Computed values

Q: What does derived from AMSET without the carriers' screening of phonons (r2SCAN's bands fitted to HSE06's, with spin-orbit coupling), and from the phonons' Boltzmann equation (r2SCAN+rVV10) give for K2InGaSn4 intermetallic (Cc) (temperature: 300)?
A: The peak n-type ZT at 900 K with the lattice thermal conductivity scaled from 300 K is 4.78.

Task: estimate the r²SCAN result for La2HgThO6 (lanthanum mercury thorium oxide) (R-3m).
Answer: mass density 7.64 g/cm^3, E_compound − E_competing phases 1 meV atom⁻¹ and cohesive energy per atom 6.36 eV atom⁻¹

Q: What does r2SCAN+rVV10 give for HgP2 (Pna21) (temperature: 300)?
A: The c-axis lattice thermal conductivity at 300 K from the Boltzmann transport equation with r2SCAN is 2.66 W/m-K.

Q: What does PBEsol give for reidite (ZrSiO4) (I41/a)?
A: The bulk elastic modulus is 243 GPa.
In experiments on ZrSiO4 (zircon, I41/amd), the bulk modulus is 227 GPa.